Computed values

Calculations on Al2PdIr2FeTi2 in P-4m2 with r2SCAN-L yield a ΔH_f of -0.85 eV/atom.

With SCAN, we obtain for MgBaC4 in Cmmm (lattice fixed to that of CaMgC4) a theoretical direct band gap of 1.511 eV.

Calculations on Ir3Cr in Pm-3m (+1% strain applied along the [111] axis) with MACE-MPA-0 (machine-learned potential) yield a lowest q = 0 optical phonon frequency ν_opt (minus sign if imaginary) of 112.2 cm⁻¹.

With LDA, we obtain for BeO in P42/mnm (-2% uniaxial strain along [110]) an energy difference ΔE with respect to the unstrained lattice of 3.244 meV per atom and an axial stress under uniaxial loading (tensile positive) of -7.021 GPa.